DFT results

With r2SCAN meta-GGA, we obtain for MgNi2Sn (space group Fm-3m) a mean atoms-in-molecules (AIM) charge on Mg of 1.60 e, a mean atoms-in-molecules (AIM) charge on Ni of -0.73 e and a mean atoms-in-molecules (AIM) charge on Sn of -0.14 e. With r2SCAN meta-GGA, we obtain for Ru<sub>2</sub>CaBaGe<sub>2</sub> (space group P4mm, no. 99) a mean atoms-in-molecules (AIM) charge on Ba of 1.13 e, a mean atoms-in-molecules (AIM) charge on Ca of 1.31 e, a mean atoms-in-molecules (AIM) charge on Ru of -0.64 e and a mean atoms-in-molecules (AIM) charge on Ge of -0.58 e. With r2SCAN+rVV10, we obtain for Ca4NBr5 (space group C2/m) a mean atoms-in-molecules (AIM) charge on Ca of 1.49 e, a mean atoms-in-molecules (AIM) charge on N of -2.06 e and a mean atoms-in-molecules (AIM) charge on Br of -0.78 e. With r2SCAN meta-GGA, we obtain for Ga<sub>10</sub>MnLa<sub>2</sub> (space group I4/mmm, no. 139) a mean atoms-in-molecules (AIM) charge on La of 1.44 e, a mean atoms-in-molecules (AIM) charge on Mn of 0.17 e and a mean atoms-in-molecules (AIM) charge on Ga of -0.31 e. With r2SCAN+rVV10, we obtain for In<sub>2</sub>BaAs<sub>2</sub> (space group P2<sub>1</sub>/m, no. 11) a mean atoms-in-molecules (AIM) charge on Ba of 1.35 e, a mean atoms-in-molecules (AIM) charge on In of 0.50 e and a mean atoms-in-molecules (AIM) charge on As of -1.18 e. With r2SCAN meta-GGA, we obtain for RuLa<sub>2</sub>Si<sub>3</sub> (space group Fmmm, no. 69) a mean atoms-in-molecules (AIM) charge on La of 1.51 e, a mean atoms-in-molecules (AIM) charge on Ru of -1.19 e and a mean atoms-in-molecules (AIM) charge on Si of -0.61 e. Calculations on LaMg2Pd2Sn2 (space group R-3m) with r2SCAN meta-GGA yield a mean atoms-in-molecules (AIM) charge on La of 1.50 e, a mean atoms-in-molecules (AIM) charge on Mg of 1.55 e, a mean atoms-in-molecules (AIM) charge on Pd of -1.36 e and a mean atoms-in-molecules (AIM) charge on Sn of -0.93 e. With r2SCAN meta-GGA, we obtain for AgPS<sub>2</sub> (space group R-3, no. 148) a mean atoms-in-molecules (AIM) charge on Ag of 0.48 e, a mean atoms-in-molecules (AIM) charge on P of 0.83 e and a mean atoms-in-molecules (AIM) charge on S of -0.66 e. With r2SCAN+rVV10, we obtain for TcK<sub>2</sub>I<sub>4</sub>Cl<sub>2</sub> (space group C2/m, no. 12) a mean atoms-in-molecules (AIM) charge on K of 0.86 e, a mean atoms-in-molecules (AIM) charge on Tc of 1.27 e, a mean atoms-in-molecules (AIM) charge on I of -0.45 e and a mean atoms-in-molecules (AIM) charge on Cl of -0.61 e. With r2SCAN meta-GGA, we obtain for Rh<sub>2</sub>NiLaB (space group P4/mmm, no. 123) a mean atoms-in-molecules (AIM) charge on La of 1.46 e, a mean atoms-in-molecules (AIM) charge on Ni of -0.12 e, a mean atoms-in-molecules (AIM) charge on Rh of -0.54 e and a mean atoms-in-molecules (AIM) charge on B of -0.27 e. With r2SCAN meta-GGA, we obtain for K2Au (space group I4/mcm) a mean atoms-in-molecules (AIM) charge on K of 0.64 e and a mean atoms-in-molecules (AIM) charge on Au of -1.19 e. Calculations on Hg (space group P6/mmm, no. 191) with r2SCAN meta-GGA yield a mean atoms-in-molecules (AIM) charge on Hg of 0.00 e. Calculations on Os<sub>2</sub>Ca<sub>2</sub>I (space group P6<sub>3</sub>/mmc, no. 194) with r2SCAN+rVV10 yield a mean atoms-in-molecules (AIM) charge on Ca of 1.43 e, a mean atoms-in-molecules (AIM) charge on Os of -0.99 e and a mean atoms-in-molecules (AIM) charge on I of -0.87 e. Calculations on Pd<sub>5</sub>SbSe (space group P4/mmm, no. 123) with r2SCAN meta-GGA yield a mean atoms-in-molecules (AIM) charge on Pd of -0.08 e, a mean atoms-in-molecules (AIM) charge on Sb of 0.61 e and a mean atoms-in-molecules (AIM) charge on Se of -0.19 e. Calculations on PaMgLiS<sub>4</sub> (space group Imma, no. 74) with r2SCAN meta-GGA yield a mean atoms-in-molecules (AIM) charge on Li of 0.90 e, a mean atoms-in-molecules (AIM) charge on Mg of 1.71 e, a mean atoms-in-molecules (AIM) charge on Pa of 2.38 e and a mean atoms-in-molecules (AIM) charge on S of -1.25 e. With r2SCAN meta-GGA, we obtain for SrCa3 (space group C2/m) a mean atoms-in-molecules (AIM) charge on Sr of 0.77 e and a mean atoms-in-molecules (AIM) charge on Ca of -0.26 e. Calculations on AmLaBr<sub>4</sub> (space group C2/c, no. 15) with r2SCAN+rVV10 yield a mean atoms-in-molecules (AIM) charge on La of 1.47 e, a mean atoms-in-molecules (AIM) charge on Am of 1.49 e and a mean atoms-in-molecules (AIM) charge on Br of -0.74 e. Calculations on Ni<sub>8</sub>Mg<sub>2</sub>YLa (space group R3m, no. 160) with r2SCAN meta-GGA yield a mean atoms-in-molecules (AIM) charge on La of 1.12 e, a mean atoms-in-molecules (AIM) charge on Y of 1.53 e, a mean atoms-in-molecules (AIM) charge on Mg of 1.53 e and a mean atoms-in-molecules (AIM) charge on Ni of -0.71 e. With r2SCAN meta-GGA, we obtain for Mo<sub>2</sub>Nb<sub>3</sub>Ti<sub>2</sub> (space group C2/m, no. 12) a mean atoms-in-molecules (AIM) charge on Ti of 0.95 e, a mean atoms-in-molecules (AIM) charge on Nb of -0.10 e and a mean atoms-in-molecules (AIM) charge on Mo of -0.80 e. Calculations on CdCu<sub>2</sub>GeSe<sub>4</sub> (space group Pmn2<sub>1</sub>, no. 31) with r2SCAN meta-GGA yield a mean atoms-in-molecules (AIM) charge on Cu of 0.43 e, a mean atoms-in-molecules (AIM) charge on Cd of 0.81 e, a mean atoms-in-molecules (AIM) charge on Ge of 0.97 e and a mean atoms-in-molecules (AIM) charge on Se of -0.66 e. With r2SCAN+rVV10, we obtain for In<sub>2</sub>Se<sub>3</sub> (space group Cc, no. 9) a mean atoms-in-molecules (AIM) charge on In of 1.11 e and a mean atoms-in-molecules (AIM) charge on Se of -0.74 e. With r2SCAN meta-GGA, we obtain for WMnCa<sub>2</sub>N<sub>4</sub> (space group Pmn2<sub>1</sub>, no. 31) a mean atoms-in-molecules (AIM) charge on Ca of 1.49 e, a mean atoms-in-molecules (AIM) charge on Mn of 1.30 e, a mean atoms-in-molecules (AIM) charge on W of 2.38 e and a mean atoms-in-molecules (AIM) charge on N of -1.66 e. Calculations on Co<sub>3</sub>TaB<sub>2</sub> (space group P6/mmm, no. 191) with r2SCAN meta-GGA yield a mean atoms-in-molecules (AIM) charge on Ta of 1.48 e, a mean atoms-in-molecules (AIM) charge on Co of -0.23 e and a mean atoms-in-molecules (AIM) charge on B of -0.39 e. With r2SCAN+rVV10, we obtain for C<sub>8</sub>H<sub>6</sub>Br<sub>4</sub> (space group P-1, no. 2) a mean atoms-in-molecules (AIM) charge on C of -0.02 e, a mean atoms-in-molecules (AIM) charge on H of 0.10 e and a mean atoms-in-molecules (AIM) charge on Br of -0.11 e.